Calculated properties

| Crystal | Space group | Functional | Remark | Mixing enthalpy with respect to C2/m HgGa₂Se₂ and C2/m HgAl₂Se₂ [meV per atom] |
|---|---|---|---|---|
| mercury aluminum gallium selenide HgAlGaSe₂ | #12 | LDA | doubtful: it includes the strain energy of another functional's geometry | -12.26 |